| compound | system | theory | remark | Arrhenius activation energy of the reaction from the adsorbed state (400 °C) [eV] | log10 of the rate constant of the reaction from the adsorbed state in s⁻¹ (400 °C) | log10 of the reverse rate constant in s⁻¹ (400 °C) | log10 of the reaction probability per collision (400 °C) |
|---|---|---|---|---|---|---|---|
| methylated a-SiO2 representing SiOCH, with surface densities of 2.8 nm⁻² for Si-CH3 and 1.4 nm⁻² for OH | reaction O-[C3H9Si]* + TaCl5 → O-TaCl4* + [C3H9Si]Cl at a full inhibitor layer of (dimethylamino)trimethylsilane (bound by SiMe3(NMe2) + H* → SiC3H9* + C2H7N; 0.7 per nm²), 10 Pa gas pressure, 1.45 nm² cell | transition-state theory on rev-vdW-DF2//r2SCAN+rVV10 | not checked against measurements; one patch of a glass that a learned potential made; the slab may have a lower form; with estimated vibrations | 1.63 | 0.0 | -1.2 | -14.4 |